DFT results

Task: estimate the DFT (PBEsol) result for the point defect Pb_C in 3C-silicon carbide (charge +3, 3 unpaired electrons) (remark: its small supercell probably lowers the symmetry; from a small supercell, whose images affect the defect strongly).
Answer: radial distance R of the 4 nearest Si atoms from Pb 2.41 Å and radial force constant kr between Pb and each of its 4 nearest Si neighbours 11.7 eV/Å²